Computed values

DFT (r2SCAN) gives Pb$_4$SnSTe$_4$ [R-3m] (remark: doubtful) a conduction-band effective mass of 0.15 m₀. HLE16 gives ZrPtS$_3$Se [Pm] a conduction-band effective mass of 0.66 m₀. r2SCAN+D3(BJ) predicts that C$_4$H$_5$NO$_4$Se [P-1] (remark: doubtful) has a conduction-band effective mass of 2.01 m₀. DFT-PBEsol gives 21R-SiC [R3m] (under +4.5% shear between [1-100] and [0001]) a conduction-band effective mass of 0.45 m₀. Experimentally, unstrained SiC (phase not stated) has an electron mass of 0.6 m_e (mean value).